Calculated properties

crystal & symmetry & system & functional & remark & result \\
\hline
LiFrPo & P4/nmm & - & RS-DDH & - & calculated widest band gap in the vicinity of the Fermi level 2.170 eV; calculated HOMO-LUMO energy gap ΔE$_{HL}$ 2.170 eV \\
LaRhGa & P4/nmm & Zn substituting for Ga, 1 in 8 & r2SCAN meta-GGA & - & mean density of states in a window of roughly ±0.4 eV centred on E$_{F}$ 0.691 states/eV per atom \\
Cu$_{5}$Sb & C2/m & (010) surface, 5.6 Å film & r²SCAN+SOC & doubtful: it includes the strain energy of another functional's geometry & surface energy 1.1 J/m^2 \\
yttrium monoaluminate & Pnma & mercury incorporated on the aluminum sublattice ($\mathrm{Hg_{Al}}$), 1 in 8 & DFT (PBEsol) & - & total magnetic moment per cell 1 μB; maximum site-projected spin moment 0.242 μB \\
MgPb4S2Se3 & R3m & (11-20) surface, 6.2 Å film & HISS+SOC & doubtful: the cells may differ in a second way, such as a distortion that only some of them made, so their differences needn't come from the stated change & VBM depth below vacuum 5.2 eV \\
Ti$_{2}$Sc$_{2}$SiGe & Imma & - & r2SCAN meta-GGA & - & mean interatomic distance between germanium and its 9 nearest neighbouring atoms 2.784 Å \\
Ni$_{2}$MoTi$_{3}$ & P4/mmm & neutral titanium monovacancy ($\mathrm{V_{Ti}}$) (next to 4 Mo, 4 Ni and 6 Ti), 24-atom cell, from the pure elements & r2SCAN meta-GGA & - & defect formation enthalpy ΔH$_{f}$ 3.0 eV \\
SrAg2GeSi & I4mm & (100) surface, 8.7 Å film & r2SCAN meta-GGA & - & mean density of states in a window of roughly ±0.2 eV centred on E$_{F}$ 0.324 states/eV per atom \\
Ga$_{2}$SiSe & I$\bar{4}$2d & - & DFT (PBEsol) & - & hole eff. mass (directional harmonic avg.) 0.167 m0; arithmetic mean of the Voigt and Reuss shear moduli 33.28 GPa; Young's modulus (Voigt–Reuss–Hill average) 84.94 GPa; C$_{11}$ 92.36 GPa; C$_{12}$ 50.42 GPa; C$_{13}$ 46.90 GPa \\
AlZn$_{7}$ & C2/m & neutral zinc monovacancy ($\mathrm{V_{Zn}}$) (next to 4 Al and 8 Zn), 32-atom cell, Al-rich & PET-OMat-S (machine-learned potential) & - & defect formation enthalpy ΔH$_{f}$ 0.4 eV \\
NbZr$_{2}$Hf$_{2}$S$_{10}$ & P$\bar{3}$m1 & neutral interstitial niobium ($\mathrm{Nb_{i}}$), 45-atom cell & r²SCAN+D3(BJ) & - & maximum displacement of a host atom from its unrelaxed position 0.112 Å \\
Zn$_{4}$CuIr$_{3}$ & I4/mmm & (100) surface, 8.4 Å film & r²SCAN+SOC & doubtful: it includes the strain energy of another functional's geometry & surface energy 1.7 J/m^2 \\
Ga$_{4}$Co$_{5}$Mn & P4/mmm & (110) surface, 4.0 Å film & DFT (PBEsol) & - & mean density of states in a window of roughly ±0.2 eV centred on E$_{F}$ 1.498 states/eV per atom; DOS spin polarization near E$_{F}$ -53.73 %; maximum site-projected spin moment 3.273 μB \\
Al$_{4}$PtRh$_{2}$ & C2/m & - & HSE06 hybrid DFT & - & volume per atom 15 Å³ per atom \\
Pt$_{3}$SrSi$_{2}$ & P6/mmm & - & HSE06 hybrid DFT & - & bulk modulus B 153 GPa \\
B8N3P4As & Pmm2 & neutral B vacancy (site 2 of 6), 64-atom cell, from the pure elements & r2SCAN meta-GGA & - & defect formation enthalpy ΔH$_{f}$ 2.3 eV \\